First-principles data

1. SiH3CH3* → SiH2CH3* + H* on Cl-precovered, Si-terminated tetragonal MoSi2(112) (8.1 Cl/nm²), slab area 1.24 × 10⁻¹⁴ cm² per cell: harmonic transition-state theory on optB88-vdW//rev-vdW-DF2 (remark: the same calculation in rev-vdW-DF2 missed its lab check on clean surfaces' barriers; the surface itself rearranges; the layer has a lower arrangement that the search missed; the layer rearranges into a higher form than its reference, and a lower one may exist; may include a further rebuilding of the surface) log10 of the forward rate constant in s⁻¹ at 200 °C -7.0, log10 of the forward rate constant in s⁻¹ at 300 °C -3.7, log10 of the forward rate constant in s⁻¹ at 400 °C -1.3
2. germanium-I, nitrogen-vacancy complex (V_Ge–N_Ge), at the measured lattice, charge -3, C3v symmetry, local vibrational mode: the only one, 2-fold degenerate: PBEsol harmonic frequency calculated in the 64-atom host supercell with one k-point 532 cm^-1
3. Sc(N(CH3)2)2 adsorbed on Sc/Si-terminated ScSi(010) (axes c < a < b): rev-vdW-DF2 nearest-neighbour Sc_ads–Si_surf distance 2.60 angstrom, shortest bond from adsorbate Sc to surface Sc 3.17 angstrom, nearest-neighbour N_ads–Sc_surf distance 2.26 angstrom, Sc-N bond length of the adsorbed species 2.15 angstrom, longest C-N bond length in the adsorbate 1.47 angstrom, longest Sc-C bond length in the adsorbate 2.62 angstrom
4. amorphous phase of In-Ga-Zn-O with 1:4:1 cation stoichiometry, Ga atom (bonded to 5 O at 1.84 to 2.23 Å), pristine structure from quench run 8: HSE06 on r2SCAN geometries (remark: such values missed their lab check; a learned potential made the glass) C_Q (e²qQ/h) of ⁷¹Ga -24.9 MHz
5. the gas-phase protolysis BCl3 + CH3SH → BCl2SCH3 + HCl: r2SCAN-D4//ωB97X-D3(BJ) (remark: the same calculation in ωB97M-V missed its lab check on activation energies) enthalpy of activation at 298 K (singlet pathway, from separated reactants) 43.0 kJ/mol
6. gallium(III) arsenide (GaAs) (space group F-43m, No. 216), Sn replacing Ga at a full screw dislocation, Burgers vector 1/2⟨110⟩, line along ⟨110⟩, core structure: glide set, reconstructed with a double period, one defect per 16.0 Å of line: HSE06 on r2SCAN geometries (remark: the same calculation in r2SCAN missed its lab check in Si) segregation energy to the dislocation with E_F at VBM + 0.17 eV, sign chosen so that positive means attraction 0.48 eV, segregation energy to the dislocation with E_F at VBM + 1.16 eV, sign chosen so that positive means attraction 1.01 eV
7. gaseous AsH2Ph, name: phenylarsine: G0W0@ωB97X-D3(BJ)//ωB97X-D3(BJ) (remark: not checked against measurements) BE of occupied level 13 (levels counted from the highest, degeneracies grouped) 20.5 eV, BE of occupied level 14 (levels counted from the highest, degeneracies grouped) 23.6 eV, BE of occupied level 15 (levels counted from the highest, degeneracies grouped) 26.5 eV
8. the gas-phase protolysis MoCl2F2 + HF → MoClF3 + HCl: PW6B95-D3(BJ)//ωB97X-D3(BJ) (remark: the same calculation in ωB97M-V missed its lab check on transition metals' reaction enthalpies) molar reaction enthalpy Δ_rH at T = 298 K 15.0 kJ/mol
9. splitting of SiHOC(CH3)(CHC(CH3)(O))* on Ir(100) into co-product adsorbates acetylacetonate (acac*) and SiH*, acac: acetylacetonate: rev-vdW-DF2 r(O···Si) of the scissile bond in the transition structure 2.09 angstrom, ν‡ (magnitude of the imaginary frequency, fixed slab) 121 cm^-1, transition-state net Bader charge of the adsorbate 0.28 e, zero-point energy correction to the forward activation energy -0.01 eV
10. reactant complex of the gas-phase protolysis WH2Cp2 + HBr → WHCp2Br + H2, singlet state: PW6B95-D3(BJ)//ωB97X-D3(BJ) (remark: not checked against measurements) relative enthalpy at 298 K (vs. separated reactants) -35.0 kJ/mol
11. W-site Zr in amorphous Ta40W35Si25, site-averaged: r2SCAN (remark: not checked against measurements; a learned potential made the glass; only 2 sites gave a value) E_sub (vs. bulk Zr and bulk W) -0.11 eV
12. zero-bias junction of w-Al0.86B0.14N(0001) with Ti-terminated TiN(111) on both sides, single-domain film 8 cation planes thick, less abundant cation ordered in zigzag chains, TiN in the rock-salt structure strained to match the film: r2SCAN+rVV10 (remark: not checked against measurements; an interface reacted) mid-film out-of-plane polarization as a fraction of the bulk value 102 %